Computed values

Calculations on W₂MoSe₃STe₂ in Cm with rev-vdW-DF2 yield a V/N of 21.7 Å³/atom. With vdW-DF3-opt2, we obtain for Ba substituting for Rb in Rb2CdFCl3 in Immm (1 in 10) a calculated max. energy gap near EF of 3.082 eV and a calculated HOMO-LUMO gap of 0.000 eV. Calculations on a neutral Al vacancy (site 2 of 2) in ScAl5N6 in P31m (36-atom cell) with CAM-B3LYP yield a calculated HOMO-LUMO gap of 3.836 eV, a total magnetization of the cell of 3 μB and a highest spin moment of any atom of 0.618 μB. Calculations on Cu at the Si position in Co₂HfSi₂ in I4/mmm (1-in-10 replacement) with DFT-PBEsol yield a mean density of states in a window of roughly ±0.4 eV centred on EF of 0.581 states/eV per atom. With PBEsol+DMFT, we obtain for vanadium at the Al position in rhombohedral BiAlO₃ (with 25% vanadium) a maximum PM-phase persistent d-shell moment of 1.944 μB and an instantaneous d-shell moment (maximum over sites) of 2.140 μB. Calculations on the (11-20) surface of ZrCo2P2 in P-3m1 (5.4 Å film) with DFT-HSE06 yield a calculated E_gap of 0.00 eV. Calculations on Ag at the Ge position in PdNiGe in P4/nmm (1-in-8 replacement) with DFT-PBEsol yield a mean density of states in a window of roughly ±0.4 eV centred on EF of 0.367 states/eV per atom. With LAK, we obtain for Ti₃Pd₂PtIn₃ in P-62m a calculated E_gap of 0.00 eV. With DFT-r2SCAN, we obtain for Al₂TeSSe in Cc a calculated E_gap of 2.94 eV. Calculations on CaTiS3 in I4/mcm with r2SCAN+D3(BJ) (remark: doubtful: it includes the strain energy of another functional's geometry) yield a formation energy of -1.84 eV/atom. With DFT-r2SCAN, we obtain for the (010) surface of AuAg₅Zn₆ in Cmmm (19.7-Å-thick slab) (remark: doubtful: the k-mesh, or the interpolation on it, may be too coarse) an electron work function of 4.63 eV. Calculations on the (100) surface of SrCa₂Zn₂ in I4/mmm (7.4-Å-thick slab) with r2SCAN+SOC yield a mean density of states in a window of roughly ±0.2 eV centred on EF of 0.749 states/eV per atom. With DFT-HSE06, we obtain for the (11-20) surface of Ga₂Al₂P₃As in P3m1 (9.7-Å-thick slab) a mean distance to the closest neighbouring atom of 2.349 Å, a slab thickness between the outermost nuclei of 8.441 Å and a minimum interatomic distance of 2.293 Å. With PBEsol+U, we obtain for CaMnF₆ in Fm-3m a magnetization M of 0.38 Bohr magnetons per atom. With DFT-r2SCAN, we obtain for the neutral Au vacancy in Ba₈RhAu₂Cu in P2/m (24-atom supercell, referenced to the pure elements) a formation energy of 1.57 eV. With DFT-HSE06, we obtain for Ga substituting for Al in CaCuAl in P31m (1 in 9) a mean density of states in a window of roughly ±0.4 eV centred on EF of 0.385 states/eV per atom. Calculations on the neutral S vacancy (site 2 of 5) in Cd₈S₇Se in Pmm2 (32-atom supercell, referenced to the pure elements) with DFT-PBEsol yield a formation energy of 2.83 eV. Calculations on the (110) surface of iron monosilicide in Pm-3m (17.4-Å-thick slab) with DFT-HSE06 yield a mean density of states in a window of roughly ±0.2 eV centred on EF of 0.172 states/eV per atom. Calculations on a neutral O vacancy in BaVAsO6 in P312 (27-atom cell) with DFT-PBEsol yield a calculated max. energy gap near EF of 1.639 eV and a calculated HOMO-LUMO gap of 0.000 eV. With DFT-HSE06, we obtain for Ge at the Al position (site 2 of 3) in Ga₂Al₃N₂P₃ in P1 (1-in-9 replacement) (remark: doubtful: it includes the strain energy of another functional's geometry) an energy of substitution of 2.47 eV. Calculations on a neutral Ga-on-Al antisite defect (site 3 of 3) in In₃Ga₂Al₃P₈ in Pm (32-atom supercell, referenced to the pure elements) with DFT-PBEsol yield a formation energy of 0.36 eV. Calculations on the (10-11) surface of Cs₂Sb₂Al₂O₇ in P-3m1 (8.7-Å-thick slab) with DFT-HSE06 yield an ionisation energy of 5.05 eV. With DFT-PBEsol, we obtain for the (100) surface of Ca3Ag2Zn in Cmmm (7.7 Å film) a mean distance to the closest neighbouring atom of 3.070 Å, a slab thickness between the outermost nuclei of 5.153 Å and a minimum interatomic distance of 2.990 Å. With r2SCAN+D3(BJ), we obtain for titanium(II) chloride in R3m (remark: doubtful) a direction-averaged hole mass mh (harmonic mean) of 1.340 m0.